Formula & System & Theory & Remark & Result \\
\hline
reaction [Zr(OH)4(H2O)2] + CH2O2 ⇌ [Zr(CHO2)(OH)3(H2O)2] + H2O in aqueous solution & ligand, in any protonation state: formate & DLPNO-CCSD(T)/CBS//B3LYP-D4 plus ωB97M-V/SMD solvation with no outer waters & not checked against measurements, and ωB97M-V/SMD's mean absolute error on binding constants is 8.1 log units & log10 equilibrium constant (25 °C) 5.7 \\
amorphous In-Ga-Zn oxide (In:Ga:Zn = 1:1:2) & O atom (neighbours Ga at 1.85 Å (which has 4 O), Zn at 1.98 Å (3 O), Zn at 2.01 Å (4 O), Zn at 2.29 Å (4 O); 2.66 Å from the defect) at an O vacancy holding one H (charge -1; as H on metal; the missing O was bonded to 1 In and 2 Zn; nearest metals Zn at 1.6 Å, Zn at 1.9 Å, In at 2.0 Å, Zn at 3.0 Å and Zn at 3.1 Å) & LAK ΔSCF on r2SCAN geometries & not checked against measurements; a learned potential made the glass; it may ionize in a larger cell; metals trap two of the electrons, and in HSE06 such forms are almost never as stable as charge +1; without the cell's charged background, about 0.2 eV higher per unit of positive charge & O 1s core-level binding energy shift relative to the O average in the defect-free film -0.10 eV \\
hydroxylated α-cristobalite SiO2(101) with 4.9 single silanols per nm² & etch step (*O)3Si(OH) + HF(g) → (*O)2SiF(OH) + *OH (HF breaking the Si-O back bond, with a neighbouring group of the surface as the proton's relay), 1.63 nm^2 surface supercell & ωB97M-V//r2SCAN+rVV10 & not checked against measurements & reactant adsorption energy before reaction (negative means binding) -0.63 eV; ΔE_rxn (separated reactants → product) 0.24 eV; reaction energy from the separated reactants to the product, at the best site found -0.41 eV \\
the gas-phase ion-pair formation e⁻ + styrene → Ph⁻ + C2H3⁺ + e⁻ & - & CCSD(T)//ωB97X-D3(BJ) & not checked against measurements & 0 K thermochemical threshold energy 12.45 eV \\
the reaction NH3* + I* → NH2* + HI* on Si-terminated MnP-type RhSi(011) (axes b < a < c) & - & r2SCAN+rVV10//rev-vdW-DF2 & the same calculation in rev-vdW-DF2 missed its lab check & Ea relative to separately adsorbed reactants 1.51 eV \\
amorphous phase of InGaZnO4 (3 K/ps quench) & O atom (bonded to 3 In and 1 Ga; to 2 In and 1 Ga without the defect; 3.31 Å from the defect) at an O vacancy holding one H (charge +1; as H on metal; the missing O was bonded to 1 In and 2 Ga; nearest metals Ga at 1.5 Å, Ga at 2.0 Å, In at 2.5 Å, In at 3.2 Å and Ga at 3.6 Å) & LAK on r2SCAN geometries & such values missed their lab check; a learned potential made the glass; includes a lasting rearrangement of the glass & ¹⁷O QCC (C_Q) -3.81 MHz \\
*SiH2F → *SiHF + *H on the Ni/Si-terminated NiSi(111) facet & - & r2SCAN+rVV10//rev-vdW-DF2 & the same calculation in rev-vdW-DF2 missed its lab check & activation barrier relative to the adsorbed reactant 0.30 eV \\
clean (001)-oriented monoclinic WO3 surface & surface O atom (bonded to 2 W; 1.8 Å below the surface's top heavy atom; one of 8 alike) & r2SCAN+rVV10 & - & minimum O–W bond length 1.87 Å; longest O-W bond distance 1.94 Å \\